[r2SCAN+rVV10] melt-quenched amorphous B₄N (density 2.949 g/cm³) (remark: a learned potential made the glass; the glass is under strong stress; this method failed its lab check; its conductivities tend to be low): Allen-Feldman thermal conductivity at 300 K = 2.05 W/(m K), thermal diffusivity at 300 K = 0.745 mm²/s
[HSE] melt-quenched amorphous InGaZnO₄, ruthenium incorporated on the indium site (Ru_{In}), site-to-site average (remark: this method missed its lab check; a learned potential made the glass; only 3 of 6 sites gave a value; often inside a band): vertical level above valence band (charge +1 to 0) = 3.15 eV, vertical level below conduction band (charge +1 to 0) = -0.39 eV